Computed values

a perovskite CaTiO₃ supercell of 8 formula units with 2 Ti replaced by Er and 1 O removed (stress-free P1 cell, most stable ordering found, pseudocubic frame with a ≤ b ≤ c) was studied in PBEsol on r²SCAN+rVV10 geometries (remark: not checked against measurements), where its mean Born effective charge of Ca along a equals 2.45 e, its mean Born effective charge of Ca along b equals 2.44 e, its mean Born effective charge of Ca along c equals 2.51 e, its mean Born effective charge of Ti along a equals 5.69 e, its mean Born effective charge of Ti along b equals 5.47 e and its mean Born effective charge of Ti along c equals 4.76 e.